Computed values

At the PBEsol+D3(BJ)-ATM level, UCuGa (space group P63/mmc) shows a net moment of 0.82 μB/atom.
According to HISS, rhombohedral Pd6Cd (space group R-3) has a density of states within about 0.2 eV of the Fermi level of 0.616 states/eV per atom.
According to HSE06, monoclinic PbClI (space group C2/m) has a computed band gap of 3.22 eV.
At the PBEsol level, tetragonal Cd4SnTe5 (space group I4/mmm) shows a volume of 27.8 Å³/atom.